{"formula": "diamond-cubic germanium", "sg": "Fd3̄m, #227", "case": "complex of a substitutional Sn dopant and a substitutional N dopant (SnGe–NGe), at the measured lattice, charge +1, atom: Sn with 1 N at 2.29 Å and 3 Ge at 2.63 to 2.64 Å, part of the defect", "xc": "r2SCAN ΔSCF", "remark": "such values missed their lab check, which had only other elements; one k-point can split like atoms by about 0.3 eV", "initial-state contribution to the Sn 3d core-level shift relative to substitutional Sn on the Ge site in charge state 0 [eV]": 0.75}
{"formula": "rutile SnO2", "sg": "P42/mnm", "case": "vacancy of O, charge 0, atom: Sn with 5 O at 2.06 to 2.07 Å, 2.0 Å from the defect", "xc": "r2SCAN ΔSCF", "remark": "such values missed their lab check, which had only other elements", "initial-state contribution to the Sn 3d core-level shift relative to the perfect crystal [eV]": 0.33}